DFT results

LDA gives Mg3ZnO4 (100) (I4/mmm, tetragonal) (8.5 Å film) a theoretical smallest direct gap of 2.869 eV.
RPBE predicts that tetragonal molybdenum dioxide (001) (6.3 Å film) has a work function of 4.26 eV. Experimentally, MoO2 (P21/c) has a work function of 5.9 eV (photoemission spectroscopy).
PBEsol predicts that ScZrGa2 (110) (Pmmm, orthorhombic) (9.6 Å film) has a mean distance to the nearest neighbour of 2.842 Å, a distance between the film's outermost nuclei of 7.391 Å and a shortest distance between two atoms of 2.811 Å.
PBEsol predicts that fluorite-type lanthanum dihydride (110) (7.9 Å film) has a density of states within about 0.2 eV of the Fermi level of 0.317 states/eV per atom.
LDA gives a sheet of ZrTi2SnS8 (P2) (1 layer) (remark: doubtful: it includes the strain energy of another functional's geometry) a formation energy of -1.25 eV per atom.
r2SCAN gives NbWMo2 (010) (Cmm2, orthorhombic) (4.5 Å film) a surface energy of 2.89 J/m².
PBEsol predicts that a neutral N vacancy defect (site 3 of 4) in GeSi2N4 (Cc, monoclinic) (28-atom cell) has a net spin moment of the cell of 1 μB and a largest spin moment on one atom of 0.196 μB.
PBEsol gives InCu3O2 (0001) (R-3m, rhombohedral) (6.5 Å film) an electron affinity of 3.97 eV.
RPBE+D3 predicts that CuSi2P3 (11-20) (P3m1, trigonal) (7.5 Å film) has a density of states within about 0.2 eV of the Fermi level of 0.496 states/eV per atom.
PBE predicts that substitutional As on the Se site (site 3 of 3) in a sheet of In2Ga2Se3Te (8.33% As) (remark: doubtful) has a net spin moment of the cell of 0.500 μB and a largest spin moment on one atom of 0.174 μB.
rev-vdW-DF2 predicts that Pb4Te3Se (Pm-3m) has a shear modulus (Hill average) of 25.56 GPa, a Young's modulus (Hill average) of 64.06 GPa, an energy of mixing from PbSe and PbTe in the Fm-3m structure of 22.83 meV/atom, a Poisson's ratio (Hill average) of 0.253, a longitudinal speed of sound in a polycrystal of 3.105 km/s and a transverse speed of sound in a polycrystal of 1.784 km/s.
PBEsol gives substitutional Ag on the Mg site in MgCu3S2Se2 (P3m1, trigonal) (1 in 4) a substitution energy of 2.95 eV.